DFT results

| Crystal | Space group | measured | Theory | Remark | Calculated band gap Eg [eV] |
|---|---|---|---|---|---|
| CsTlPb | Cm | - | hybrid DFT (HSE06) | - | 0.0 |
| Bi1 I5 Sr4 | C2/m, #12 | - | hybrid DFT (HSE06) | - | 2.0 |
| γ-Ge3N4 | Fd-3m | - | hybrid DFT (HSE06) | - | 3.4 |
| Cs2 Li2 Se4 Th1 | C2/m, #12 | - | hybrid DFT (HSE06) | - | 2.8 |
| Pd1 Pt2 Te4 | C2/m, #12 | - | hybrid DFT (HSE06) | - | 0.0 |
| HoAuGe | P63mc | - | DFT (r2SCAN) | 4f levels left out | 0.0 |
| La3AuGeSe7 | P63 | - | hybrid DFT (HSE06) | - | 2.1 |
| Al1 Pt1 Tc1 Ti1 | F-43m, #216 | - | hybrid DFT (HSE06) | - | 0.7 |
| Ag1 K3 Se2 | R-3c, #167 | - | hybrid DFT (HSE06) | - | 3.0 |
| HfS2 | R-3m | HfS2 (P-3m1): band gap 1.96 eV (indirect) | GW (G₀W₀@r2SCAN) | - | 2.1 |
| Cs3 Dy1 F6 | C2/m, #12 | - | hybrid DFT (HSE06) | 4f levels left out | 8.1 |
| Ga1 Se2 Te1 | P1, #1 | - | r2SCAN+rVV10 | - | 0.9 |
| KCrO3Cl | P21/c | - | hybrid DFT (HSE06) | - | 4.3 |
| Bi1 Li3 O3 | P-1, #2 | - | hybrid DFT (HSE06) | - | 3.4 |
| In4 O12 Sn3 | P1, #1 | In4 O12 Sn3 (phase not stated): optical gap 3.5 eV (film, 1e+21 carriers per cm³, 298 K, rough value, sputtered at room temperature, degenerate n-type, optical transmission) | hybrid DFT (HSE06) | - | 2.8 |
| Cr2 Mg1 Mn1 Se6 | R3, #146 | - | hybrid DFT (HSE06) | - | 0.0 |